Calculated properties

| formula | space group | theory | result |
|---|---|---|---|
| trigonal Ge2SiTe3 | P3m1 | r2SCAN | electron effective mass in the lightest direction 0.09 m₀; heaviest principal electron mass 0.32 m₀; electron DOS mass 0.63 m₀; CB to CB+1 separation ΔE at the CBM k-point 0.27 eV; smallest vertical gap to the next band up among states near the conduction band edge 0.18 eV; hole effective mass in the lightest direction 0.16 m₀ |
| rutile (TiO2) | - | r2SCAN | computed Kane energy at the minimum direct band gap 0.00 eV |